Calculated properties

Na2Zn2Si2O7 [C2221], (0 0 1) slab by r2SCAN -> surface energy 0.70 J/m2
gadolinium bismuth iron oxide GdBi3Fe4O12 [Pm], (1 0 1) slab by r²SCAN+U (remark: may be polar) -> surface energy 1.02 J/m2
iridium silicide Ir3Si2 [P-3m1], (10-13) slab by r2SCAN -> surface energy 2.38 J/m2
rubidium scandium fluoride RbSc2F7 [Cmmm], (1 1 0) slab by r2SCAN -> surface energy 0.37 J/m2
Ni2Ga intermetallic [P63/mmc], (0001) slab, no spin by r2SCAN -> surface energy 1.82 J/m2
TiV5 [P-1], (100) surface by PBEsol -> surface energy 2.76 J/m2
potassium sodium aluminum oxide K2NaAlO3 [C2/m], (0 0 1) slab by r2SCAN -> surface energy 0.58 J/m2
yttrium tantalum nitride YTaN2 [Pnma], (1 1 2) slab by r2SCAN -> surface energy 1.69 J/m2
Zr3ZnS [Cmcm], (001) surface by r2SCAN -> surface energy 1.65 J/m2
magnesium chromite [Fd-3m], (3 1 0) slab by PBEsol (remark: may be polar) -> surface energy 1.80 J/m2
Mg3Rh4Pb [R-3m], (11-20) surface by r2SCAN -> surface energy 1.56 J/m2
iron cobalt germanide FeCo3Ge [Cmcm], (1 5 1) slab by r2SCAN -> surface energy 2.00 J/m2
BaSiTeO6 [P312], (11-22) surface by r²SCAN+rVV10 -> surface energy 1.04 J/m2
Ag2CdSiS4 [Pc], (2 3 0) slab by r²SCAN+rVV10 (remark: perhaps lowered by a distortion) -> surface energy 0.45 J/m2
YMnAl intermetallic [Imma], (1 2 1) slab by r2SCAN -> surface energy 1.35 J/m2
hafnium tungsten oxide HfWO4 [Cmmm], (1 1 0) slab by r2SCAN -> surface energy 1.50 J/m2